Simulation summary

At the DFT (PBE) level, the (100) surface of CoAgSn2 [Pmn21] (5.8 Å film) shows a work function of 4.16 eV.